DFT results

r²SCAN+D3(BJ) predicts that Se$_2$S (#5) (+2.4% (010) biaxial strain) (remark: doubtful: two programs disagree under rev-vdW-DF2) has a lattice constant a of 7.506 Å and a lattice constant b of 4.337 Å.